PBEsol on HSE06 geometries predicts that an N dangling bond (backed by two Si) (charge +1; 1.1 Å into the amorphous Si3N4 from the interface; nearest its centre are N at 0.0 Å, N at 1.7 Å and Si at 1.7 Å) in a stack of SiO2/Si3N4 interface model 2 (remark: atoms' shifts narrowly missed their lab check; one small model of the interface) has an initial-state N 1s core-level shift (CLS) in binding energy due to the defect for a single atom at 3.1 Å from its centre (highest in value of 3 inequivalent sites there) of 1.23 eV, a defect-induced O 1s core-level binding-energy shift without final-state effects, for an individual atom 3.6 Å from the defect centre of 0.28 eV, a defect-induced Si 2p core-level binding-energy shift without final-state effects, for an individual atom 4.0 Å from the defect centre of 0.86 eV, a defect-induced O 1s core-level binding-energy shift without final-state effects, for an individual atom 4.1 Å from the defect centre of 0.31 eV, a defect-induced N 1s core-level binding-energy shift without final-state effects, for an individual atom 4.1 Å from the defect centre of 0.23 eV and a defect-induced Si 2p core-level binding-energy shift without final-state effects, for an individual atom 4.1 Å from the defect centre of 0.65 eV.